Computed values

1. B1 magnesium selenide, ε_[111] = -0.75%, uniaxial: DFT-r2SCAN energy relative to the unstrained cell 0.434 meV/atom, uniaxial stress, positive in tension -0.887 GPa
2. Sc2AlN3 [C2/m], +1.5% shear strain between [010] and [100]: DFT-PBEsol energy relative to the unstrained cell 1.037 meV/atom, shear stress 2.158 GPa
3. InGa3As3N [Pm, #6], +3.6% [001] uniaxial strain, lateral dimensions fixed: DFT-HSE06 energy relative to the unstrained cell 12.03 meV/atom, uniaxial stress, positive in tension 4.956 GPa
4. B2PAs [I-42d], -1.5% uniaxial strain along [110]: PBEsol+D3 energy relative to the unstrained cell 3.345 meV/atom, uniaxial stress, positive in tension -5.476 GPa